Computed values

We ran DD-r2SCAN on an In_{Sn}-Al_{Sn} pair in rutile SnO₂ (in its lowest form at each charge) (remark: the pair may not be bound; not checked against measurements) and found that its ε(1-/2-) − Ev is 2.10 eV, its pressure derivative of the (-1/-2) level position above the valence-band maximum is 1 meV/GPa and its pressure coefficient of EC − ε(-1/-2) is 53 meV/GPa.
We ran HSE06 on r2SCAN geometries on an O atom (bonded to 1 In, 1 Ga and 2 Zn; 2.96 Å from the defect) at an O vacancy holding one H (charge +1; as H on metal; the missing O was bonded to 2 Ga and 1 Zn; nearest metals Ga at 1.7 Å, Ga at 1.7 Å, Zn at 2.6 Å, Ga at 3.5 Å and Zn at 3.5 Å) in a-In–Ga–Zn–O with cation ratio In:Ga:Zn = 2:3:1 (remark: such values missed their lab check; a learned potential made the glass; includes a lasting rearrangement of the glass; the sign means little, as η is near 1) and found that its electric quadrupole coupling constant C_Q of the O-17 nucleus is -3.23 MHz.
When substitutional C on the Si site near the Si₃N₄ surface covered with SiO₂ (1.8 Å into the amorphous SiO2 from interface 2, at a site bonded to 1 N + 3 O) is calculated with HISS (remark: one site in one model; includes a wider rearrangement of the stack; its depth differs with its charge; the same calculation in HSE06 missed its lab check), the U_eff = E(q+1) + E(q−1) − 2E(q) at q = -1 is -2.67 eV.
When subsurface H interstitial in Si-terminated h-MoSi₂(10-11) (the most weakly bound atom of an adsorbed layer of 9.8 H atoms/nm² (7 per cell), with the others left on the surface, most stable site 2.15 to 4.3 Å deep) is calculated with RPBE on rescaled rev-vdW-DF2 geometries (remark: the same calculation in rev-vdW-DF2 missed its lab check on pure metals), the relative energy vs. surface H is 1.31 eV.